Calculated properties

Compound, Case, Theory, Remark, Result
clean TiN(100) surface, "reaction RuCpEt(CO)2 → Ru(C5H5)Et(CO)* + CO* (RuCpEt(CO)2 = dicarbonyl(cyclopentadienyl)(ethyl)ruthenium) at a full inhibitor layer of aniline (bound by aniline → C6H6N* + ½ H2; 4.5 per nm²), lateral cell area: 1.78 nm²", optB88-vdW//r2SCAN+rVV10, "not checked against measurements; from a constrained structure, not a true saddle", "transition-state energy relative to the separated reactants 3.27 eV; transition-state energy relative to the adsorbed state 3.87 eV; inhibitor-induced shift in transition-state energy (inhibited minus uninhibited surface, each at its best site) 3.76 eV"
clean (110) facet of W, "(cyclopentadienyl)tris(dimethylamido)hafnium adsorbed on a full inhibitor layer of butyltrihydroxysilane (bound by Si(nBu)(OH)3 → SiC4H11O3* + ½ H2; 5.4 per nm²), lateral cell area: 1.48 nm²", r2SCAN+rVV10, -, minimum molecule–inhibitor H–H distance 2.22 angstrom; precursor Hf height relative to the top of the undisturbed layer (highest heavy atom) 2.8 angstrom; adsorbate net charge from Bader analysis 0.02 e